DFT results

Sc4Ga4Ti8TaNb3Sb4O48(110) surface (space group Cm, monoclinic) by DFT-r2SCAN → specific surface energy 1.12 J/m²
KPdSe2 (space group R-3m, rhombohedral) by DFT-r2SCAN → ΔEf -0.72 eV per atom